DFT results

ωB97X-D3(BJ) predicts that the exit-channel complex of the gas-phase TaBr5 + Al(CH3)2Cl → TaBr4Cl + Al(CH3)2Br ligand exchange (multiplicity: singlet) has a r(Al–Br) for the bond made in the reaction of 2.45 Å and a Mayer bond order of the Al–Br bond formed in the reaction of 0.58.
harmonic transition-state theory on r2SCAN+rVV10//rev-vdW-DF2 gives the reaction Al(N(CH3)2)* + H* → Al* + HN(CH3)2* on Al-terminated θ-CuAl2(001) (remark: the same calculation in rev-vdW-DF2 missed its lab check on barriers; the saddle is only one stage's, and another may be higher; DFT didn't follow the whole path) a log10 of the forward reaction rate per site in s⁻¹ at unit coverages and 200 °C of 0.5, a log10 of the forward reaction rate per site in s⁻¹ at unit coverages and 300 °C of 2.9, a log10 of the forward reaction rate per site in s⁻¹ at unit coverages and 400 °C of 4.6 and a common logarithm of the rate constant of the back reaction in s⁻¹ per site, at 300 °C and unit coverages of 2.2.
binary-encounter-Bethe (BEB) theory on Hartree-Fock orbitals with an ωB97M-V threshold gives gaseous Ru(dmae)2 (name: bis(2-dimethylaminoethoxo)ruthenium) (remark: not checked against measurements; Hartree-Fock's electronic state may differ from DFT's; a ground state's spin is unsure) a Maxwell-averaged electron ionisation rate coefficient ⟨σv⟩ at Te = 2 eV of 1.5e-15 m³/s, a Maxwell-averaged electron ionisation rate coefficient ⟨σv⟩ at Te = 3 eV of 8.4e-15 m³/s, a Maxwell-averaged electron ionisation rate coefficient ⟨σv⟩ at Te = 5 eV of 4.6e-14 m³/s and a Maxwell-averaged electron ionisation rate coefficient ⟨σv⟩ at Te = 10 eV of 2.3e-13 m³/s.
rev-vdW-DF2 gives CH3NHCH adsorbed on Co(0001) an adsorbate net charge from Bader charge analysis of -0.30 e, a Δφ on adsorption at 0.85 nm² per adsorbate of -1.16 eV and a highest-frequency harmonic mode of the adsorbate of 3380 cm-1.
optB88-vdW//rev-vdW-DF2 gives the reaction Ru(cymene)(chd)* → Ru(cyclo[CH2CHCHCHCHCH])(cymene)* + H* on Ru(0001) precovered with 10.1 H per nm² (1.59 nm² cell, chd: 1,3-cyclohexadiene, cymene: p-cymene) (remark: the same calculation in rev-vdW-DF2 missed its lab check on clean surfaces' barriers; the search may have missed a lower arrangement of the layer) a reaction barrier measured from the adsorbed reactant of 0.62 eV and a TS energy shift, covered minus clean surface, gas-referenced of 0.23 eV.
LAK on r2SCAN geometries gives an O atom (bonded to 2 In and 2 Zn; to 3 In and 1 Zn without the defect; 2.02 Å from the defect) at an O vacancy (charge +2; the missing O was bonded to 2 In and 2 Zn; nearest metals Zn at 2.1 Å, In at 2.4 Å, In at 2.5 Å, Zn at 2.5 Å and In at 3.2 Å) in amorphous InGaZnO_x (In/Ga/Zn molar ratio 3/1/2) (remark: such values missed their lab check; a learned potential made the glass) a ¹⁷O C_Q of 1.98 MHz.
DD-r2SCAN + one-dimensional multiphonon theory with HSE06 coupling gives Si incorporated on the Hf sublattice (Si_Hf) in baddeleyite-type HfO2 (N↑ − N↓ equivalent to 1 μB at q = +1 and 0 μB at q = 0) (remark: the host also self-traps holes; from an extrapolated curve; near or past the s-wave limit, so it only shows fast capture; such values missed their lab check badly, and real capture can be far faster) a direct MPE hole capture cross section at 300 K (initial charge 0) of 1.6e-14 cm².
r²SCAN predicts that a Zn atom (bonded to 3 O; to 4 O without the defect; 1.99 Å from the defect) at an O vacancy (charge 0; the missing O was bonded to 2 Ga and 1 Zn; nearest metals Ga at 1.6 Å, Ga at 1.6 Å, Zn at 2.0 Å, Zn at 3.8 Å and In at 3.8 Å) in amorphous InGaZnO4 (remark: not checked against measurements; a learned potential made the glass; with the core hole its sign may differ) has a ΔEB(Zn 1s, initial state) with respect to the pristine-film Zn average of 1.17 eV and a defect-induced initial-state shift in the Zn 1s binding energy of the same atom of 0.82 eV.